When SnSiSe4 (space group I-42m) is calculated with r2SCAN+rVV10, the energy of formation is -0.42 eV per atom.

When tetragonal Sc4O3N (space group I4/mmm, #139) (spin-unpolarized) is calculated with r2SCAN meta-GGA, the energy of formation is -2.94 eV per atom.